Task: estimate the transition-state theory on r2SCAN+rVV10 result for the etch step (*O)SiF3 + HF(g) + HF(g) → *OH + HF(g) + SiF4(g) (HF breaking the last Si-O back bond, with a second HF as the proton's relay; once the site has reacted with 2 HF) on amorphous SiO₂ surface with 4.1 fluorine atoms per square nanometer (surface Si with pre-reaction bonds to F of 1.56, 1.57 and 1.57 Å and to O of 1.60 Å, of which the 1.60 Å one breaks, lateral cell area 1.45 nm²) (remark: this method missed its lab check on barriers; one patch of a glass that a learned potential made; one site of one small amorphous model; the surface is metastable, as it has a lower form).
Answer: log10 of the rate constant of crossing the barrier in s⁻¹ (from the adsorbed state, 25 °C) -5.4, log10 of the rate constant of crossing the barrier in s⁻¹ (from the adsorbed state, 250 °C) 1.4 and log10 of the rate constant of crossing the barrier in s⁻¹ (from the adsorbed state, 600 °C) 5.0